DFT results

When an O atom (bonded to 1 In, 1 Ga and 2 Zn; 3.06 Å from the defect) at an O vacancy holding one H (charge +1; as H on metal; the missing O was bonded to 1 In and 2 Zn; nearest metals Zn at 1.8 Å, In at 2.2 Å, Zn at 2.3 Å, In at 2.8 Å and Ga at 3.1 Å) in amorphous InGaZnO4 (cooled at 270 K/ps) is calculated with r2SCAN (remark: not checked against measurements; a learned potential made the glass; includes a lasting rearrangement of the glass; without the cell's charged background, about 0.2 eV higher per unit of positive charge; with the core hole its sign may differ), the initial-state O 1s core-level binding energy shift relative to the O average in the defect-free film is 0.49 eV and the initial-state chemical shift of the O 1s XPS binding energy from the same atom's defect-free value is 0.15 eV.